First-principles data

* tetragonal CoPd₆Sb (space group P4/mmm): PBEsol average DOS within approximately ±0.4 eV of the Fermi level 1.086 states/eV per atom, spin polarization ratio near the Fermi energy -43.77 %, highest spin magnetic moment among all atomic sites 2.128 μB